1. VTiO4 in Cmmm, Va_Ti⁰, calculated in a cell of 24 atoms: PBEsol avg. 1NN radial relaxation around the defect (+ outward, − inward) 0.174 Å, largest host-atom relaxation distance 0.232 Å
2. GeSb2SeTe3 in Cm, 2D sheet, 1-layer-thick film: rev-vdW-DF2 E_form -0.10 eV/atom
3. BiSbTe3 in Cm, 2D sheet, 1-layer-thick film: PBE+D3(BJ) E_vac − E_CBM 4.26 eV
4. NiCoGeSi(010) slab in Pmn2_1, 5.3 Å thick film: PBEsol mean NN distance 2.316 Å, slab thickness d between the centres of the outermost atoms 4.555 Å, shortest interatomic distance 2.285 Å
5. CdHgSe2 in P3m1, (11-20) surface, 6.5 Å film: LDA (remark: doubtful: it includes the strain energy of another functional's geometry) γ_surf 0.40 J/m2
6. Co4Cu3 in P3m1: MACE-MPA-0 (machine-learned potential) E_form 0.07 eV/atom
7. CuAl, thin film exposing the (11-20) face, around 8 Å thick, {110} surface in the parent cubic setting: PBEsol computed energy band gap 0.00 eV
8. dhcp Al(0001) slab, 7.1 Å thick film: r2SCAN (remark: doubtful: it includes the strain energy of another functional's geometry) γ_surf 0.87 J/m2; vs experimental value: Al (Fm-3m): mean surface energy 1.08 J/m² (polycrystal)
9. Hf2Rb2O5 in P4/mmm, Vac_Rb⁰ (8-fold site), calculated in a cell of 36 atoms: PBEsol (remark: doubtful: the moment doesn't fit the electron count, so bands are partly filled on this k-mesh) cell spin magnetic moment 0.557 Bohr magnetons, maximum site-projected spin moment 0.034 Bohr magnetons
10. ZnMgO2 in P3m1, Vac_Zn⁰ (site 1 of 3), calculated in a cell of 48 atoms: r2SCAN cell spin magnetic moment 1.981 Bohr magnetons, maximum site-projected spin moment 0.192 Bohr magnetons
11. AlInSc2YN5(010) slab in Imm2, 4.6 Å thick film: PBEsol E_vac − E_CBM 2.74 eV
12. InGaAsBi in R3m, (11-20) surface, 13.2 Å film: PBEsol ionization potential 4.39 eV
13. MoSeTe in P-6m2, Te_Mo⁰ (next to 6 Se), 24-site supercell, all Δμ = 0 relative to the elemental phases: rVV10 (remark: doubtful: it includes the strain energy of another functional's geometry) defect formation enthalpy ΔHf 4.78 eV
14. NiK2O2 in I4/mmm, Cu_i⁰, biaxially strained by -1% in the (001) plane, cell of 25 atoms: PBEsol+U cell spin magnetic moment 9 Bohr magnetons, maximum site-projected spin moment 1.417 Bohr magnetons
15. ZrSSe in P3m1, sheet, 2 layers: PET-MAD-S 1.6+D3(BJ) (machine-learned potential) cleaving energy 0.36 J/m2
16. BAs in P3m1, sheet, 3 layers: PW91 electron effective mass m* 0.28 m₀